When BiW$_3$Ta (P4/nmm, no. 129) is calculated with r2SCAN+rVV10, the enthalpy of formation is 0.08 eV atom⁻¹.
We ran DFT (r2SCAN) on ZnIn2GeN4 (P-4) and found that its enthalpy of formation is -0.17 eV atom⁻¹.
We ran hybrid DFT (HSE06) on Gd$_3$K$_3$O$_5$NH (Cm, no. 8) and found that its computed smallest direct band-gap energy E$_g$,dir is 4.54 eV and its computed band gap including spin-orbit coupling is 4.41 eV.
When Na4Zr3O8 (P4132) is calculated with DFT (r2SCAN), the B$_0$ is 68 GPa.
When AlRbTe$_2$ (I4/mcm, no. 140) is calculated with r2SCAN+rVV10, the D$_{calc}$ is 4.53 g/cm3, the energy above the convex hull of competing phases is -86 meV per atom and the cohesion energy is 3.36 eV atom⁻¹.
When V$_4$SrO$_{10}$ (P$\bar{1}$, no. 2) is calculated with r2SCAN+U, the average volume per atom is 12.8 Å³/atom.
When Nb$_3$BiAgNa$_{11}$O$_{16}$ (Cm, no. 8) is calculated with r2SCANh, the computed bandgap is 2.35 eV.
We ran DFT (r2SCAN) on WTiB$_3$ (Cmcm, no. 63) and found that its average volume per atom is 9.2 Å³/atom.
When TlAsS3 (Immm) is calculated with r2SCAN+rVV10, the D$_{calc}$ is 4.92 g/cm3 and the cohesion energy is 3.12 eV atom⁻¹.
We ran hybrid DFT (HSE06) on Ti$_2$K$_2$O$_3$Se$_2$ (C2/m, no. 12) and found that its computed smallest direct band-gap energy E$_g$,dir is 2.56 eV, its computed band gap including spin-orbit coupling is 2.48 eV, its D$_{calc}$ is 3.39 g/cm3 and its energy above the convex hull of competing phases is 73 meV per atom.
We ran DFT (r2SCAN) on Ru$_2$Ni$_8$PrLa (Pmm2, no. 25) and found that its enthalpy of formation is -0.10 eV atom⁻¹.
When Sc4C2SbHF (P63mc) is calculated with DFT (r2SCAN), the magnetization M is 0.00 Bohr magnetons per atom.